Computed values

Q: What does LAK on r2SCAN geometries give for InGaZnO₄ (space group R3m) with 4% Sn substitution on the Ga sublattice (4.9×10²⁰ cm⁻³) (crystal with Ga and Zn in separate layers, periodic array of neutral dopants, at the undoped r2SCAN lattice, no spin-orbit coupling) (remark: the same calculation in HSE06 missed its lab check)?
A: The Fermi level relative to the valence band maximum is 2.667 eV, the blue shift of the absorption edge is 0.691 eV, the electron optical effective mass is 0.360 m₀ and the bare plasma frequency ω_p is 1.37 eV.

Q: What does HSE06-D3(BJ)//r2SCAN+rVV10 with a ωB97M-V cluster correction give for the etch step (*Si)2(*SiBr)SiBr + HCl(g) → (*Si)2SiBrCl + *SiHBr (HCl breaking the Si-Si dimer bond) on Br-Si(100) surface (2×1, 1 Br on each dimer atom) (1.18 nm² cell) (remark: r2SCAN+rVV10 missed its lab check on barriers)?
A: The energy barrier from the adsorbed reactants to the transition state is 2.28 eV, the transition state energy E_TS referenced to the free reactants is 2.09 eV, the reverse activation energy is 1.76 eV and the overall E_a (max. rise from any state to a later state) is 2.28 eV.

Q: What does RPBE//rev-vdW-DF2 give for the reaction Co(acac)* → Co(CH3C(O)CHC(CH2)O)* + H* on Al/Co-terminated CoAl(110) (acac: acetylacetonate) (remark: the program warned about an electronic state)?
A: The forward activation barrier from the adsorbed reactant is 0.45 eV.

Q: What does HSE06 give for a Mn interstitial (Mnᵢ) in corundum (Al₂O₃) (remark: a lower state may be missing; less sure for a partly filled d or f shell; the host's gap may be too narrow; this method missed its lab check)?
A: The transition level (+4/+3) above E_v is 0.88 eV, the transition level (+4/+3) below E_c is 7.23 eV, the triple donor level (+3/+2) above E_v is 2.87 eV, the triple donor level (+3/+2) below E_c is 5.24 eV, the double donor level (+2/+1) above E_v is 4.83 eV and the double donor level (+2/+1) below E_c is 3.28 eV.

Task: estimate the HSE06 on r2SCAN geometries result for Bi_N at the (111) intrinsic stacking fault in BN (space group F4̄3m, no. 216) (charge 0) (remark: not checked against measurements).
Answer: E_seg at the site nearest the fault plane, negative for binding -0.499 eV

Q: What does scalar-relativistic r2SCAN give for a pair of neutral N and Bi atoms in vacuum (lowest electronic state found, positive if the Bi end is positive)?
A: The dipole moment at R = 1.8 Å is 3.74 D and the dipole moment at R = 2 Å is 3.54 D.

Task: estimate the r2SCAN-D4//PBE0-D3(BJ) result for the gas-phase reaction MgCl(NEtMe) → MgCl + NEtMe (remark: not checked against measurements).
Answer: enthalpy of bond dissociation at 298 K 261.6 kJ mol⁻¹

Q: What does r2SCAN + a Boltzmann size-effect model give for A15 Mo₃Sn (space group Pm3̄n, no. 223) ((111) top surface, current along [10-1], single crystal with fully diffuse surfaces) (remark: not checked against measurements; its bulk resistivity comes from a calculation that missed its lab check)?
A: The thin-film resistivity at 295 K and 5 nm thickness is 26.5 micro-ohm cm, the thin-film resistivity at 295 K and 10 nm thickness is 22.0 micro-ohm cm and the thin-film resistivity at 295 K and 20 nm thickness is 19.7 micro-ohm cm.

Q: What does r2SCAN+rVV10//rev-vdW-DF2 give for C₂H₅* → CH₃CH* + H* on the Ni/Si-terminated NiSi(010) surface (lattice parameters b < a < c) (remark: not checked against measurements)?
A: The reaction energy relative to isolated adsorbed species, without coadsorbate interactions is -0.16 eV.

Task: estimate the DD-RSH-CAM result for a H-on-Se substitution (H_Se) in alpha-As₂Se₃ (on the 4e site with 2 As neighbours at a mean 2.41 Å) (remark: this method missed its lab check).
Answer: max. stable charge state q 1 e and lowest stable charge state -1 e

Task: estimate the r2SCAN + transition-state theory with a kT/h prefactor result for an O₂Si≡Si• centre near the SiO₂/Si(110) interface (1.4 Å into the amorphous SiO2 from interface 1, total charge 0, reaction: Si• + HCl → Si-Cl + H) (remark: one path at one site in one model; not checked against measurements).
Answer: lg(k_f/s⁻¹), ZPE-corrected, at 125 °C 6.9, lg(k_f/s⁻¹), ZPE-corrected, at 400 °C 9.6, decadic logarithm of the ZPVE-corrected rate constant of the reverse reaction in s⁻¹ at 125 °C 4.5 and decadic logarithm of the ZPVE-corrected rate constant of the reverse reaction in s⁻¹ at 400 °C 8.2

Task: estimate the r2SCAN+rVV10//rev-vdW-DF2 result for the reaction NbCp(CO)4(g) + 2/3 Si3H8(g) → NbSi2(s) + 5/3 CH3CCH(g) + 4 CO(g) + 11/6 H2(g) (remark: this method missed its lab check, putting depositions too far uphill).
Answer: reaction energy without zero-point or thermal corrections 4.22 eV, Gibbs reaction energy at 200 °C, all gases at 1 bar each 0.11 eV, Gibbs reaction energy at 300 °C, all gases at 1 bar each -0.69 eV and Gibbs reaction energy at 400 °C, all gases at 1 bar each -1.47 eV

Q: What does CCSD(T)//ωB97X-D3(BJ) give for the gas-phase dissociation Pd(PMe3) → Pd + PMe3 (remark: not checked against measurements)?
A: The ΔE_diss(0 K) is 2.16 eV.

Q: What does transition-state theory on optB88-vdW//r2SCAN+rVV10 give for the reaction O-H* + Ru(dmbd)(CO)3 → O-Ru(CO)3(dmbd·H)* (Ru(dmbd)(CO)3 = tricarbonyl(2,3-dimethylbutadiene)ruthenium) on amorphous HfO₂ film surface with an areal OH density of 6.7/nm² (1.19 nm² cell, gas at 10 Pa) (remark: r2SCAN+rVV10 missed its lab check on sticking probabilities; a lower path may exist; one patch of a glass that a learned potential made; the product can fall back, so it assumes a further step that takes 1 s; with estimated vibrations)?
A: The log10 of the net turnover frequency in s⁻¹ at 150 °C, neglecting competing reactions is -12.1, the log10 of the net turnover frequency in s⁻¹ at 250 °C, neglecting competing reactions is -12.5, the log10 of the net turnover frequency in s⁻¹ at 350 °C, neglecting competing reactions is -12.8 and the log10 of the net turnover frequency in s⁻¹ at 450 °C, neglecting competing reactions is -13.0.

Q: What does r2SCAN-D4//ωB97X-D3(BJ) give for the gas-phase dissociative ionization e⁻ + ZnCl(dmp) → Zn(dmp) + Cl⁺ + 2 e⁻ (dmp: 3-dimethylaminopropyl) (remark: not checked against measurements)?
A: The thermodynamic threshold (T = 0 K) is 17.90 eV.

Task: estimate the rev-vdW-DF2 with HSE06 band edges result for a Ta-on-Ge substitution (Ta_Ge) in α-GeSe (with the pure elements as reservoirs) (remark: not checked against measurements).
Answer: defect formation energy at mid-gap 1.52 eV and thermodynamically stable charge state at E_F = E_VBM + E_g/2 1 e